Computed values

Calculations on palladium impurity atoms dissolved in tetragonal moly disilicide (#139) (rich limits from the elemental reference phases or the onset of spontaneous vacancy formation, neglecting secondary compound phases) with RPBE on r2SCAN geometries (remark: not checked against measurements; may not be converged with the cell's size; this route is in doubt) yield an activation energy for interstitial diffusion at equilibrium under Mo-rich conditions, referenced to the most stable site of 5.40 eV and an activation energy for interstitial diffusion at equilibrium under Si-rich conditions, referenced to the most stable site of 6.05 eV.
With RPBE on r2SCAN geometries, we obtain for dissolved Cr in W (Pm-3n) (remark: the same calculation in r2SCAN missed its lab check) an activation energy for interstitial diffusion at equilibrium, referenced to the most stable site of 6.00 eV.
With r²SCAN, we obtain for dissolved Bi in Ta4N5 (I4/m) (rich limits set by the pure elements or spontaneous vacancies, ignoring other compounds) (remark: not checked against measurements; this route is in doubt) an activation energy for interstitial diffusion at equilibrium under Ta-rich conditions, referenced to the most stable site of 5.72 eV and an activation energy for interstitial diffusion at equilibrium under N-rich conditions, referenced to the most stable site of 6.97 eV.
With optB86b-vdW on r2SCAN geometries, we obtain for dissolved Au in WC (P-6m2) (rich limits set by the pure elements or spontaneous vacancies, ignoring other compounds) (remark: not checked against measurements) an activation energy for interstitial diffusion at equilibrium under W-rich conditions, referenced to the most stable site of 10.26 eV and an activation energy for interstitial diffusion at equilibrium under C-rich conditions, referenced to the most stable site of 10.75 eV.
With RPBE on r2SCAN geometries, we obtain for dissolved Ti in Nb2N (P-31m) (rich limits set by the pure elements or spontaneous vacancies, ignoring other compounds) (remark: not checked against measurements) an activation energy for interstitial diffusion at equilibrium under Nb-rich conditions, referenced to the most stable site of 7.23 eV and an activation energy for interstitial diffusion at equilibrium under N-rich conditions, referenced to the most stable site of 8.45 eV.
With RPBE on r2SCAN geometries, we obtain for osmium impurity atoms dissolved in cubic hafnium mononitride (#225) (rich limits from the elemental reference phases or the onset of spontaneous vacancy formation, neglecting secondary compound phases) (remark: not checked against measurements) an activation energy for interstitial diffusion at equilibrium under Hf-rich conditions, referenced to the most stable site of 5.68 eV and an activation energy for interstitial diffusion at equilibrium under N-rich conditions, referenced to the most stable site of 6.45 eV.
Calculations on nickel impurity atoms dissolved in orthorhombic zirconium disilicide (#63) (rich limits from the elemental reference phases or the onset of spontaneous vacancy formation, neglecting secondary compound phases) with RPBE on r2SCAN geometries (remark: not checked against measurements) yield an activation energy for interstitial diffusion at equilibrium under Zr-rich conditions, referenced to the most stable site of 2.90 eV and an activation energy for interstitial diffusion at equilibrium under Si-rich conditions, referenced to the most stable site of 2.88 eV.
Calculations on rhodium impurity atoms dissolved in orthorhombic titanium monosilicide (#62) (rich limits from the elemental reference phases or the onset of spontaneous vacancy formation, neglecting secondary compound phases) with optB86b-vdW on r2SCAN geometries (remark: not checked against measurements) yield an activation energy for interstitial diffusion at equilibrium under Ti-rich conditions, referenced to the most stable site of 4.53 eV and an activation energy for interstitial diffusion at equilibrium under Si-rich conditions, referenced to the most stable site of 4.14 eV.
Calculations on sodium impurity atoms dissolved in orthorhombic molybdenum mononitride (#62) (rich limits from the elemental reference phases or the onset of spontaneous vacancy formation, neglecting secondary compound phases) with r²SCAN (remark: not checked against measurements; the perfect host can distort, which makes this less sure; this route is in doubt) yield an activation energy for interstitial diffusion at equilibrium under Mo-rich conditions, referenced to the most stable site of 8.93 eV and an activation energy for interstitial diffusion at equilibrium under N-rich conditions, referenced to the most stable site of 9.96 eV.
With PBEsol on r2SCAN geometries, we obtain for sodium impurity atoms dissolved in tetragonal dititanium nitride (#136) (rich limits from the elemental reference phases or the onset of spontaneous vacancy formation, neglecting secondary compound phases) (remark: not checked against measurements) an activation energy for interstitial diffusion at equilibrium under Ti-rich conditions, referenced to the most stable site of 2.18 eV and an activation energy for interstitial diffusion at equilibrium under N-rich conditions, referenced to the most stable site of 4.39 eV.
With RPBE on r2SCAN geometries, we obtain for magnesium impurity atoms dissolved in tetragonal iridium dioxide (#136) (rich limits from the elemental reference phases or the onset of spontaneous vacancy formation, neglecting secondary compound phases) (remark: not checked against measurements; this route is in doubt) an activation energy for interstitial diffusion at equilibrium under Ir-rich conditions, referenced to the most stable site of 3.90 eV and an activation energy for interstitial diffusion at equilibrium under O-rich conditions, referenced to the most stable site of 5.72 eV.
With optB86b-vdW on r2SCAN geometries, we obtain for osmium impurity atoms dissolved in hexagonal zirconium boride (#191) (rich limits from the elemental reference phases or the onset of spontaneous vacancy formation, neglecting secondary compound phases) (remark: not checked against measurements; may not be converged with the cell's size; this route is in doubt) an activation energy for interstitial diffusion at equilibrium under Zr-rich conditions, referenced to the most stable site of 7.67 eV and an activation energy for interstitial diffusion at equilibrium under B-rich conditions, referenced to the most stable site of 10.60 eV.
Calculations on iron impurity atoms dissolved in hexagonal dipalladium silicide (#189) (rich limits from the elemental reference phases or the onset of spontaneous vacancy formation, neglecting secondary compound phases) with PBEsol on r2SCAN geometries (remark: not checked against measurements; this route is in doubt) yield an activation energy for interstitial diffusion at equilibrium under Pd-rich conditions, referenced to the most stable site of 3.18 eV and an activation energy for interstitial diffusion at equilibrium under Si-rich conditions, referenced to the most stable site of 3.11 eV.
With PBEsol on r2SCAN geometries, we obtain for rhodium impurity atoms dissolved in trigonal tungsten semicarbide (#162) (rich limits from the elemental reference phases or the onset of spontaneous vacancy formation, neglecting secondary compound phases) (remark: not checked against measurements) an activation energy for interstitial diffusion at equilibrium under W-rich conditions, referenced to the most stable site of 4.81 eV and an activation energy for interstitial diffusion at equilibrium under C-rich conditions, referenced to the most stable site of 4.92 eV.